Calculated properties

crystal, system, method, work function [eV]
(100)-oriented MnP-type VAs surface, thickness t = 11.7 Å, PBE, 4.74